DFT results

- amorphous Si₃N₄ surface with 4.3 NH₂ nm⁻² and 4.3 NH nm⁻², reaction N-H* + Hf(MeCp)2Me2 → N-Hf(MeCp)Me2* + MeCpH (Hf(MeCp)2Me2 = dimethylbis(methylcyclopentadienyl)hafnium), cell footprint 2.33 nm², gas pressure set to 10 Pa: transition-state theory on rev-vdW-DF2//r²SCAN+rVV10 (remark: this method missed its lab check on sticking probabilities; its edge-sharing tetrahedra may be unusually reactive; one patch of a glass that a learned potential made; the slab has a lower form; with estimated vibrations) log10 of the site-normalized net reaction rate in s⁻¹ at 150 °C, with competing channels neglected -16.6, log10 of the site-normalized net reaction rate in s⁻¹ at 250 °C, with competing channels neglected -14.1, log10 of the site-normalized net reaction rate in s⁻¹ at 350 °C, with competing channels neglected -12.3, log10 of the site-normalized net reaction rate in s⁻¹ at 450 °C, with competing channels neglected -11.0
- pristine Cu(111), reaction [C5H4N]* + Hf(OtBu)4 → OtBu* + [C5H4N]Hf(OtBu)3* (Hf(OtBu)4 = tetrakis(tert-butoxo)hafnium) at a full inhibitor layer of pyridine (bound by pyridine → C5H4N* + ½ H2; 4.7 per nm²), cell footprint 1.48 nm², gas pressure set to 10 Pa: transition-state theory on r²SCAN+rVV10 (remark: not checked against measurements; a surface atom is drawn up, over an unknown barrier; from a constrained structure, not a true saddle; the final products' energy is unknown; with estimated vibrations) log10 of the site-normalized net reaction rate in s⁻¹ at 150 °C, with competing channels neglected -49.9, log10 of the site-normalized net reaction rate in s⁻¹ at 250 °C, with competing channels neglected -41.2, log10 of the site-normalized net reaction rate in s⁻¹ at 350 °C, with competing channels neglected -35.3
- amorphous SiO₂ with 4.1×10¹⁴ OH/cm², reaction [C11H19O2]* + Mo(CO)6 → [C11H19O2]Mo(CO)5* + CO at a full inhibitor layer of 2,2,6,6-tetramethyl-3,5-heptanedione (enol) (bound by Hthd + OH* → C11H19O2* + H2O; 1.4 per nm²), cell footprint 1.45 nm², gas pressure set to 10 Pa: transition-state theory on optB88-vdW//r²SCAN+rVV10 (remark: not checked against measurements; an unconfirmed saddle; one patch of a glass that a learned potential made; the reference layer relaxed to a lower form; the slab has a lower form; with estimated vibrations) log10 of the site-normalized net reaction rate in s⁻¹ at 150 °C, with competing channels neglected -16.7, log10 of the site-normalized net reaction rate in s⁻¹ at 250 °C, with competing channels neglected -13.6, log10 of the site-normalized net reaction rate in s⁻¹ at 350 °C, with competing channels neglected -11.4
- bare TiN(100), reaction RuCp2 → C10H9Ru* + H* (by C-H scission, on the surface's metal atoms; RuCp2 = bis(cyclopentadienyl)ruthenium) at a full inhibitor layer of bis(dimethylamino)dimethylsilane (bound by SiMe2(NMe2)2 → SiC4H12N* + C2H6N*; 1.1 per nm²), 1.78 nm² cell, gas at 10 Pa: transition-state theory on r²SCAN+rVV10 (remark: not checked against measurements; assumes that the H is carried off; its electronic state is in doubt; with estimated vibrations) log10 of the site-normalized net reaction rate in s⁻¹ at 150 °C, with competing channels neglected -12.7, log10 of the site-normalized net reaction rate in s⁻¹ at 250 °C, with competing channels neglected -10.2, log10 of the site-normalized net reaction rate in s⁻¹ at 350 °C, with competing channels neglected -8.5
- bare W(110), reaction Hf(NMe2)4 → Hf(NMe2)3* + NMe2* (Hf(NMe2)4 = tetrakis(dimethylamido)hafnium) at a full inhibitor layer of trimethoxy(propyl)silane (bound by Si(nPr)(OMe)3 → SiC5H13O2* + CH2O* + ½ H2; 2.0 per nm²), 1.48 nm² cell, gas at 10 Pa: transition-state theory on r²SCAN+rVV10 (remark: not checked against measurements; the inhibitors move aside, over an unknown barrier; the product can fall back, so it assumes a further step that takes 1 s; with estimated vibrations) log10 of the site-normalized net reaction rate in s⁻¹ at 150 °C, with competing channels neglected -19.8, log10 of the site-normalized net reaction rate in s⁻¹ at 250 °C, with competing channels neglected -19.8, log10 of the site-normalized net reaction rate in s⁻¹ at 350 °C, with competing channels neglected -19.7
- bare Mo(110), reaction MoO2Br2 → MoO2Br* + Br* at a full inhibitor layer of (dimethylamino)trimethylsilane (bound by SiMe3(NMe2) → SiC5H14N* + ½ H2; 2.0 per nm²), less one molecule per cell,, 1.54 nm² cell, gas at 10 Pa: transition-state theory on r²SCAN+rVV10 (remark: not checked against measurements; an upper limit; other bonds change too; with estimated vibrations) log10 of the site-normalized net reaction rate in s⁻¹ at 250 °C, with competing channels neglected 4.1, log10 of the site-normalized net reaction rate in s⁻¹ at 400 °C, with competing channels neglected 4.1, log10 of the site-normalized net reaction rate in s⁻¹ at 550 °C, with competing channels neglected 4.0
- pristine Ru(0001), reaction [C5H7O2]* + Ru(C6H6)(chd) → [C5H7O2]Ru(C6H6)* + chd (Ru(C6H6)(chd) = (benzene)(1,3-cyclohexadiene)ruthenium) at a full inhibitor layer of acetylacetone (enol) (bound by Hacac → C5H7O2* + ½ H2; 2.5 per nm²), cell footprint 1.57 nm², gas pressure set to 10 Pa: transition-state theory on optB88-vdW//r²SCAN+rVV10 (remark: not checked against measurements; from a constrained structure, not a true saddle; with estimated vibrations) log10 of the site-normalized net reaction rate in s⁻¹ at 150 °C, with competing channels neglected -22.5, log10 of the site-normalized net reaction rate in s⁻¹ at 250 °C, with competing channels neglected -18.4, log10 of the site-normalized net reaction rate in s⁻¹ at 350 °C, with competing channels neglected -15.6
- hydroxylated monoclinic ZrO2(-111), with 4.5 bridging OH per nm², reaction O-H* + Hf(NMe2)4 → O-Hf(NMe2)3* + HNMe2 (Hf(NMe2)4 = tetrakis(dimethylamido)hafnium) at a full inhibitor layer of trimethoxy(propyl)silane (bound by Si(nPr)(OMe)3 + H* → SiC5H13O2* + CH4O; 2.3 per nm²), 1.33 nm² cell, gas at 10 Pa: transition-state theory on ωB97M-V//r²SCAN+rVV10 (remark: not checked against measurements; from a constrained structure, not a true saddle; the final products' energy is unknown; with estimated vibrations) log10 of the site-normalized net reaction rate in s⁻¹ at 150 °C, with competing channels neglected -44.1, log10 of the site-normalized net reaction rate in s⁻¹ at 250 °C, with competing channels neglected -37.2, log10 of the site-normalized net reaction rate in s⁻¹ at 350 °C, with competing channels neglected -32.6
- amorphous Al2O3 with 7.2 OH per nm², reaction O-H* + RuO4 → O-RuO3(OH)*, 1.11 nm² cell, gas at 10 Pa: transition-state theory on rev-vdW-DF2//r²SCAN+rVV10 (remark: this method missed its lab check on sticking probabilities; includes a surface proton's move; one patch of a glass that a learned potential made; other bonds change too; the product can fall back, so it assumes a further step that takes 1 s; the slab has a lower form; with estimated vibrations) log10 of the site-normalized net reaction rate in s⁻¹ at 150 °C, with competing channels neglected -16.2, log10 of the site-normalized net reaction rate in s⁻¹ at 250 °C, with competing channels neglected -15.7, log10 of the site-normalized net reaction rate in s⁻¹ at 350 °C, with competing channels neglected -15.4, log10 of the site-normalized net reaction rate in s⁻¹ at 450 °C, with competing channels neglected -15.1
- amorphous HfO₂ with 6.7×10¹⁴ OH/cm², reaction O-H* + HfCl4 → O-HfCl3* + HCl at a full inhibitor layer of iodoethane (bound by EtI → C2H5* + I*; 1.7 per nm²), cell footprint 1.19 nm², gas pressure set to 10 Pa: transition-state theory on ωB97M-V//r²SCAN+rVV10 (remark: not checked against measurements; one patch of a glass that a learned potential made; with estimated vibrations) log10 of the site-normalized net reaction rate in s⁻¹ at 150 °C, with competing channels neglected -2.3, log10 of the site-normalized net reaction rate in s⁻¹ at 250 °C, with competing channels neglected 0.6, log10 of the site-normalized net reaction rate in s⁻¹ at 350 °C, with competing channels neglected 2.6
- Cu2O(100) with 5.6 bridging OH per nm² (a model of copper's native oxide), reaction O-H* + Ru(dmpd)2 → O-Ru(dmpd)* + Hdmpd (Ru(dmpd)2 = bis(2,4-dimethylpentadienyl)ruthenium), 1.43 nm² cell, gas at 10 Pa: transition-state theory on rev-vdW-DF2//r²SCAN+rVV10 (remark: this method missed its lab check on sticking probabilities; the saddle may be that of another motion) log10 of the site-normalized net reaction rate in s⁻¹ at 150 °C, with competing channels neglected -6.1, log10 of the site-normalized net reaction rate in s⁻¹ at 250 °C, with competing channels neglected -5.1, log10 of the site-normalized net reaction rate in s⁻¹ at 350 °C, with competing channels neglected -4.4, log10 of the site-normalized net reaction rate in s⁻¹ at 450 °C, with competing channels neglected -3.8